First-principles data

tetragonal magnesium selenate (MgSeO4) (space group I-4), point defect S_Se, 1 in 8 by r2SCANh → calculated largest energy gap near the Fermi level 5.905 eV, calculated HOMO-LUMO gap 5.905 eV
cubic CaMg2La (space group Fm-3m), point defect Ti_Ca, 1 in 8 by DFT-PBEsol → electronic density of states near the Fermi level (within about 0.4 eV) 0.969 states/eV per atom, DOS spin polarization near EF 1.34 %, M_tot per cell 1.776 μB
Hf5S5Se3Te2 (space group Cm) by r2SCAN+D3(BJ) → E_form -1.60 eV per atom
hexagonal lanthanum fluoroselenide (LaSeF) (space group P63/mmc), (11-20)-oriented surface, 4.2 Å film by PET-OMAD-S (machine-learned potential) → E_surf 0.22 J/m²
(11-20)-oriented rhombohedral Y3N2 surface (space group R-3m), 5.2 Å film by DFT-r2SCAN → electronic density of states near the Fermi level (within about 0.2 eV) 0.765 states/eV per atom
FeGaGe (space group Fddd), (010) surface, 6.4 Å film by PBEsol+DMFT → largest screened d-shell local moment in the paramagnetic phase 1.529 μB, largest unscreened (instantaneous) d-shell local moment 2.153 μB, mass enhancement factor 3.134
orthorhombic MgPb2Sn2Se5 (space group Imm2) by DFT-r2SCAN → E_form -0.69 eV per atom
orthorhombic Cu2SiS3 (space group Cmc21), point defect Fe_Si, 1 in 6 by DFT-PBEsol → M_tot per cell 3.993 μB, largest local spin magnetic moment μ_spin 2.881 μB
rhombohedral KGdS2 (space group R-3m), point defect N_S, 7.14% N by DFT-PBEsol (remark: doubtful: the differences between the cells may be largely numerical noise or rounding) → ⟨d⟩ from the doped site to its 3 NNs 2.247 Å
Sc2GaF9 (space group P-3m1) by DFT-PBEsol (remark: doubtful) → hole conductivity effective mass (directional harmonic mean) 3.155 m_0
tetragonal MgRu2Ge2 (space group P4/mbm), neutral point defect Mg_Ru, 30-atom cell, from the pure elements by TM (remark: doubtful: it includes the strain energy of another functional's geometry) → E_form 1.12 eV
(0 0 1)-oriented LiVSi2O6 pyroxene surface, 9.9 Å film by DFT-HSE06 → magnetic moment per atom 0.20 Bohr magnetons per atom
tetragonal Cs2Sr2PAs (space group P4mm), neutral point defect V_Sr, 24-atom cell by DFT-PBEsol → M_tot per cell 1.922 μB, largest local spin magnetic moment μ_spin 0.281 μB
tetragonal Ir3Co4 (space group I4/mmm) by PET-OMat-S (machine-learned potential) → bulk modulus B0 214 GPa
orthorhombic Nb3VAu2 (space group Amm2) by DFT-PBEsol → electronic density of states near the Fermi level (within about 0.4 eV) 0.713 states/eV per atom, Hill-averaged shear modulus GH 60.79 GPa, polycrystalline Young's modulus (Hill) 165.1 GPa, ω_max(Γ) of the simulation cell 258.1 1/cm, ΔE_mix vs. Fmmm Nb2Au and Fmmm V2Au 19.35 meV per atom, Hill-averaged Poisson ratio 0.358
ScCuSeS (space group Cm) by vdW-DF2 → ΔE_mix vs. P3m1 ScCuSe2 and P3m1 ScCuS2 7.586 meV per atom
Zr2O (space group Pnnm) by DFT-r2SCAN → bulk modulus B0 165 GPa
zircon-type yttrium chromate(V), (1 1 0)-oriented surface, 5.0 Å film by DFT-r2SCAN → electron affinity 5.21 eV
rhombohedral Ga5Al2P7 (space group R3m), neutral point defect P_Ga (site 4 of 5), 42-atom cell by DFT-HSE06 → calculated largest energy gap near the Fermi level 0.852 eV, calculated HOMO-LUMO gap 0.680 eV
rhombohedral Cr3Se8 (space group R-3), neutral point defect V_Se (4-fold site), 33-atom cell by DFT-HSE06 → M_tot per cell 26.01 μB, largest local spin magnetic moment μ_spin 3.263 μB
CaLaPTe (space group R3m) by DFT-HSE06 → mean atomic volume 29.9 Å^3/atom
monoclinic Co9AgCu2 (space group C2/m), point defect Pt_Cu, 1 in 8 by r2SCAN+rVV10 → electronic density of states near the Fermi level (within about 0.4 eV) 0.819 states/eV per atom, DOS spin polarization near EF -67.73 %, M_tot per cell 69.26 μB, largest local spin magnetic moment μ_spin 2.020 μB
(1 0 0)-oriented orthorhombic Sr2Au2Al surface (space group Fdd2), 10.8 Å film by DFT-PBEsol → WF 3.00 eV
ScInTe2, (10-10) film, about 11 Å thick (on the ordered crystal's own axes), with Ag for the outermost In by DFT-r2SCAN → WF 3.90 eV
zinc telluride (ZnTe), point defect Co_Zn, 1 in 27 by DFT-PBEsol → M_tot per cell 3 μB, largest local spin magnetic moment μ_spin 2.014 μB
cubic Mo3Sb (space group Pm-3n) by DFT-r2SCAN → E_form 0.11 eV per atom
Ti6Sn2O (space group Fm-3m), neutral Ti interstitial, 36-atom cell, from the pure elements by r2SCAN+D3(BJ)-ATM → E_form 4.05 eV
trigonal InSbSSe2 (space group P3m1) by rVV10 → wavenumber of the lowest-lying optical phonon at the Brillouin zone centre (negative if imaginary) 36.01 1/cm
(1 0 0)-oriented orthorhombic Ni5Al3 surface (space group Pbam), 12.4 Å film by DFT-HSE06 → electronic density of states near the Fermi level (within about 0.2 eV) 0.369 states/eV per atom
monoclinic Y6AsN2S2 (space group C2/m), point defect Ti_Y (site 1 of 2), 1 in 24 by DFT-PBEsol → electronic density of states near the Fermi level (within about 0.4 eV) 0.396 states/eV per atom
monoclinic Ca2Mg10AlIn2Ga (space group C2) by rMS-RPBEl → mean atomic volume 24.3 Å^3/atom
tetragonal Ta3W4Mo (space group P4/mmm) by EAM (force field) → mean atomic volume 16.5 Å^3/atom